At the PBE+D3(BJ) level, Mo4SSe7 (space group Cm) (+2.4% biaxial strain in the (100) plane) shows an average volume per atom of 20.2 Å³ per atom.

At the DFT-PBE level, ZnGeO3 ilmenite (+1% biaxial strain in the (10-10) plane) shows an average volume per atom of 10.4 Å³ per atom.

According to vdW-DF-cx, Pb2TiTaO6 (space group P4/mmm) has an average volume per atom of 12.8 Å³ per atom.

At the PET-OMAD-S (machine-learned potential) level, Ga2NP (space group R3m) shows an average volume per atom of 15.5 Å³ per atom.